| Compound | Space group | System | Theory | Remark | Result |
|---|---|---|---|---|---|
| α-aluminium oxide | - | pair made of C incorporated on the Al sublattice and Ga incorporated on the Al sublattice (CAl–GaAl), charge +1, C1 symmetry, atom: the defect's C, with 3 O as neighbours | r²SCAN | - | highest single-atom vibrational wavenumber with all other atoms frozen 1240 cm⁻¹; second-highest vibrational wavenumber from the single-atom partial Hessian (all other atoms frozen) 1228 cm⁻¹; lowest vibrational wavenumber from the single-atom partial Hessian (all other atoms frozen) 719 cm⁻¹ |
| HfO2(-111) (monoclinic, clean surface) | - | F atom (bonded to 2 Hf of the surface) of the adsorbed product of the step MoF6 → MoF5* + F*, adsorption density 0.76 nm⁻² | HSE06 ΔSCF on r2SCAN+rVV10 geometries | its lab check passed, but had no case like this; the product may have lower forms | F 1s binding energy (referenced to the vacuum level of the adsorbate-free surface, calibrated to one measured line) 690.23 eV |
| a-Ga-Zn-O (cation ratio Ga:Zn = 1:1) | - | O atom (bonded to 2 Ga and 1 Zn; 3.51 Å from the defect) at an O vacancy holding two H (charge +2; as one H on metal and a hydroxyl; the missing O was bonded to 2 Ga and 1 Zn; nearest metals Ga at 1.7 Å, Ga at 2.1 Å, Zn at 2.2 Å, Zn at 3.3 Å and Zn at 3.5 Å) | r²SCAN | not checked against measurements; a learned potential made the glass; without the cell's charged background, about 0.2 eV higher per unit of positive charge; with the core hole its sign may differ | initial-state contribution to the O 1s binding energy shift from the average over O atoms in the defect-free film -0.63 eV; defect-induced initial-state shift in the O 1s binding energy of the same atom -0.36 eV |
| monoclinic zirconium oxide | - | Ge incorporated on the Zr sublattice (GeZr), ground-state structure at each charge state q | r²SCAN | the supercell may bias an open shell's anisotropy; not checked against measurements | lowest diagonal component of the elastic dipole tensor in its principal axes, for charge state +1 and a Fermi level at the valence band edge (positive if it swells the crystal) -13.8 eV; middle principal elastic dipole moment at charge +1, Fermi level at VBM (sign convention: positive expands the crystal) -5.3 eV; largest principal value of the elastic dipole tensor in charge state +1 with the Fermi level at the VBM (positive for lattice expansion) -0.3 eV |
| free pair of neutral rubidium and lanthanum atoms | - | lowest-energy state found, with respect to the isolated atoms | scalar-relativistic LDA | not checked against measurements | interaction potential at an internuclear distance of 0.35 Å 8078.2 eV; interaction potential at an internuclear distance of 0.4 Å 5515.7 eV; interaction potential at an internuclear distance of 0.45 Å 3927.8 eV; interaction potential at an internuclear distance of 0.5 Å 2901.3 eV; interaction potential at an internuclear distance of 0.6 Å 1679.9 eV; interaction potential at an internuclear distance of 0.7 Å 986.1 eV |
| ruthenium monoaluminide | No. 221 | silicon on a ruthenium site at an antiphase domain boundary lying on (110), displacement vector 1/2[1-11], after lateral displacement from the ideal structure | r²SCAN | - | Bader charge of Si at the site nearest the fault plane -0.65 e; nearest-neighbour distance of Si at the site closest to the fault plane 2.532 Å; shortest interatomic distance to Si at a site far from the fault 2.705 Å; V_rel (far from the fault) 1.0 Å3 |
| amorphous indium gallium zinc oxide with an atomic ratio of In:Ga:Zn = 2:1:2 | - | O atom (bonded to 1 In and 2 Zn; 3.08 Å from the defect) at an O vacancy (charge 0; the missing O was bonded to 3 In; nearest metals In at 1.8 Å, In at 1.9 Å, In at 2.5 Å, In at 3.2 Å and Zn at 3.5 Å) | r²SCAN | not checked against measurements; a learned potential made the glass; with the core hole its sign may differ | initial-state contribution to the O 1s binding energy shift from the average over O atoms in the defect-free film -0.26 eV; defect-induced initial-state shift in the O 1s binding energy of the same atom -0.13 eV |
| (111) superlattice composed of the perovskites SrTiO3 and SrSnO3 | - | alternating 2 and 2 cation planes, zero stress | DFT-LDA | not checked against measurements | E_form from 0.5 perovskite-type SrTiO3 and 0.5 perovskite-type SrSnO3 51.7 meV per formula unit |
| SiGe (F-43m) with Al replacing 0.926% of the Ge atoms (2.2×10²⁰ cm⁻³) | - | non-SOC calculation, ordered alloy host at its undoped r2SCAN lattice constants, periodic neutral impurity array | r²SCAN | the same calculation in HSE06 missed its lab check | hole effective mass from the plasma frequency 0.292 m_0; bare plasma energy 1.01 eV |
| free pair of neutral tantalum and rhenium atoms | - | lowest-energy state found, with respect to the isolated atoms | scalar-relativistic Hartree-Fock | not checked against measurements | interaction potential at an internuclear distance of 1 Å 268.0 eV |
| gaseous Mo(OSi(NH2)3)(NH2)F4 | - | - | ωB97X-D3(BJ) | - | dipole moment μ 8.10 D |
| clean Si(100)-p(2×2) surface with asymmetric dimers | - | C atom (bonded to 3 H and C; one of 2 alike) of intact adsorbed HNEt2, adsorption density 0.85 nm⁻² | r2SCAN on r2SCAN+rVV10 geometries | - | ground-state Bader charge of C 0.02 e; final-state Bader charge of C, including the core-hole charge -1.09 e; ΔN_Bader of the adsorbate (core-hole state minus ground state, overestimates charge transfer) 0.16; full span of initial-state C 1s XPS shifts within the set of like atoms (highest − lowest) 0.08 eV |
| ruthenium metal | No. 194 | - | PBEsol on rescaled r2SCAN geometries | not checked against measurements | bulk ballistic G/A along [1-210] (T = 300 K) 1.47 ×10¹⁵ S/m² |
| amorphous indium gallium zinc oxide with an atomic ratio of In:Ga:Zn = 1:1:2 | - | O atom (bonded to 3 In and 1 Zn; 2.99 Å from the defect) at an O vacancy holding one H (charge +1; as H on metal; the missing O was bonded to 3 In and 1 Zn; nearest metals Zn at 1.9 Å, In at 2.2 Å, In at 2.3 Å, In at 2.7 Å and Zn at 3.6 Å) | r²SCAN | not checked against measurements; a learned potential made the glass; includes a lasting rearrangement of the glass; without the cell's charged background, about 0.2 eV higher per unit of positive charge; with the core hole its sign may differ | initial-state contribution to the O 1s binding energy shift from the average over O atoms in the defect-free film 0.56 eV; defect-induced initial-state shift in the O 1s binding energy of the same atom 0.23 eV |
| Ta | Im-3m | under a constant hydrostatic tension of 2 GPa, in tension along [100], other stresses relaxed, stress and strain counted from the hydrostatic state | r²SCAN | - | bond length d of the most stretched Ta–Ta pair at a tensile strain of 12.5% 3.728 Å; bond length d of the most stretched Ta–Ta pair at a tensile strain of 15% 3.811 Å; bond length d of the most stretched Ta–Ta pair at a tensile strain of 16.4% 3.858 Å; bond length d of the most stretched Ta–Ta pair at a tensile strain of 17.5% 3.894 Å; bond length d of the most stretched Ta–Ta pair at a tensile strain of 18.1% 3.915 Å; bond length d of the most stretched Ta–Ta pair at a tensile strain of 18.8% 3.935 Å |
| gas-phase reaction WEt5 → WHEt4 + C2H4 | - | - | ωB97M(2)//PBE0-D3(BJ) | not checked against measurements | enthalpy change of the reaction at 298 K 87.9 kJ mol⁻¹ |